DFT results

Q: What does PBEsol ΔSCF on r2SCAN+rVV10 geometries give for a Cl atom (bonded to Al, and to Mo of the surface) of intact adsorbed AlCl3 on bare Mo(110) (coverage 0.89 per nm²) (remark: not checked against measurements; at best metastable, as a reacted form is lower)?
A: The core-level Cl 2p3/2 binding-energy shift (relative to Cl bonded to Al in gaseous AlCl3, after adding the adsorbate-free surface's work function) is -2.77 eV.